Calculated properties

With DFT-r2SCAN, we obtain for tetragonal intermetallic Rh5Al (P4/mmm) a mean density of states in a window of roughly ±0.2 eV centred on EF of 1.064 states/eV per atom.
With DFT (LDA), we obtain for a neutral tin vacancy in orthorhombic BrCs2I3Sn (Immm) (35-atom supercell) (remark: doubtful) a M_tot per cell of 0.429 μ_B and a maximum local spin moment of 0.052 μ_B.
Calculations on the (100) face of monoclinic RbAgInCl6 (rubidium silver indium chloride) (C2) (10.4 Å thin film) with DFT (LDA) yield a vacuum work function of 6.45 eV.
With r2SCAN+D3(BJ), we obtain for monoclinic ordered SnCd0.5Hg0.5Se2 (Pm) (remark: doubtful: two programs disagree under rev-vdW-DF2) a V/N of 30.1 Å³ per atom.